Crystal, Symmetry, Method, Result
KSn2Se4, Cm, r2SCAN+rVV10, elastic constant (C11) 35.6 GPa; elastic constant (C12) 13.8 GPa; elastic constant (C13) 7.8 GPa; elastic constant (C22) 44.6 GPa; elastic constant (C23) 6.8 GPa; elastic constant (C33) 40.4 GPa
La5S7, C2/m, r2SCAN+rVV10, elastic constant (C44) 21.1 GPa; elastic constant (C55) 31.9 GPa; elastic constant (C66) 44.0 GPa; elastic constant (C15) -6.1 GPa; elastic constant (C25) -2.6 GPa; elastic constant (C35) -1.2 GPa
Ba2InO3F, P4/nmm, DFT (r2SCAN), elastic constant (C11) 147 GPa; elastic constant (C12) 75.0 GPa; elastic constant (C13) 61.7 GPa; elastic constant (C33) 129 GPa; elastic constant (C44) 32.6 GPa; elastic constant (C66) 53.9 GPa
Ti4ZnGa3, Fmmm, DFT (r2SCAN), elastic constant (C44) 116 GPa; elastic constant (C55) 57.8 GPa; elastic constant (C66) 116 GPa